Calculated properties

According to LAK, SnSiO4 (space group Cc) (+2.4% uniaxial strain along [010]) has a calculated band gap of 3.7 eV.